DFT results

crystal  space group  theory  remark  result
Ba2AgSn7  P-4m2  r2SCAN meta-GGA  -  average volume of barium atoms by Bader partitioning 30.5 Å^3; average volume of silver atoms by Bader partitioning 27.6 Å^3; average volume of tin atoms by Bader partitioning 32.2 Å^3
Zr2S3  C2/m  HSE06 hybrid DFT  -  theoretical band gap 0.0 eV
Zr2Cu2Sn  P4/mbm  r2SCAN meta-GGA  -  plasma frequency 2.11 eV; r.m.s. Fermi speed 2.77 ×10⁵ m/s; ρ0 × λ 34.9 ×10⁻¹⁶ Ω m²; lowest free-carrier plasma energy 1.98 eV; maximum Drude plasma frequency 2.35 eV; ρλ product along the best axis 28.2 ×10⁻¹⁶ Ω m²
Sr3Mn2MoO9  P-3m1  r²SCAN+U  -  C_abs/V of a small sphere in water (400–700 nm) 11 μm²/μm³; C_abs/V of a small sphere in water (700–1350 nm) 6.9 μm²/μm³
SmTbEr2N4  P2/m  r2SCAN meta-GGA  -  electron m* at 6° relative to [101] 0.19 m₀; effective mass of electrons in the plane perpendicular to that direction 0.18 m₀
HfMn2Si2  I4/mmm  r2SCAN meta-GGA  metallic, and in good metals electrons carry most of the heat  κe at 300 K (Wiedemann–Franz, PBEsol) 49 W m-1 K-1; bulk/shear modulus ratio 1.80; longitudinal wave velocity 5.96 km/s; transverse sound velocity 3.37 km/s; Debye sound velocity vD 3.75 km/s; TD 461 K; κL,min 1.2 W m-1 K-1
NaEuCu2F8  I422  r²SCAN+U  -  Eu 5d orbital occupancy per atom 0.9; normalized first moment of the occupied Eu 5d projected density of states about the VBM -3.51 eV; Eu 4f orbital occupancy per atom 6.1; normalized first moment of the occupied Eu 4f projected density of states about the VBM -0.54 eV; Cu 3d orbital occupancy per atom 9.1; normalized first moment of the occupied Cu 3d projected density of states about the VBM -2.79 eV
Zr2VFe3  P6_3/mmc  r²SCAN + SOC  -  magnetocrystalline anisotropy constant 1.08 MJ/m³; magnetic anisotropy ΔE 0.16 meV per magnetic atom; μ₀H_a 5.7 T; hardness parameter κ 2.44; BH_max limit 45 kJ/m³; μ₀M_spin 0.48 T
PdRhF6  R-3  r2SCAN meta-GGA  -  total magnetic moment per atom 0.0 Bohr magnetons per atom
Co2Pd2AsP  P4mm  HSE06 hybrid DFT  -  theoretical band gap 0.0 eV
K4HCl2F  P2/m  r²SCAN+rVV10  -  average Bader charge of K 0.83 e; average Bader charge of H -0.77 e; average Bader charge of Cl -0.84 e; average Bader charge of F -0.88 e
Ti12PtAl3  P4/mmm  r2SCAN meta-GGA  -  plasma frequency 1.86 eV; r.m.s. Fermi speed 1.42 ×10⁵ m/s; ρ0 × λ 22.5 ×10⁻¹⁶ Ω m²; lowest free-carrier plasma energy 1.60 eV; maximum Drude plasma frequency 1.97 eV; ρλ product along the best axis 19.7 ×10⁻¹⁶ Ω m²